Computed values

Compound	Symmetry	Method	ΔE_f [eV/atom]
Al₁₂K₃O₄N₁₀	P4̄2m	r²SCAN	-1.8
MnCuS₂	C2/m	r²SCAN	-0.6